Simulation summary

According to DFT-PBEsol, ordered Sn0.5Ge1.5SiN4 in Pm has a shortest distance from Si to its first shell of neighbours of 1.738 Å and a longest distance from Si to its first shell of neighbours of 1.805 Å.
At the DFT-PBEsol level, BiSbO4 in Cmmm (-1.6% isotropic strain within the (001) plane) shows a longest distance from Bi to its first shell of neighbours of 2.349 Å and a strain normal to the (001) plane of 1.270 %.